Simulation summary

Au₆BaGa₄Sr [P6/mmm]
functional: TM
remark: doubtful: it includes the strain energy of another functional's geometry
mixing energy relative to SrAu₃Ga₂ and BaAu₃Ga₂ in the P6/mmm structure: 1.910 meV/atom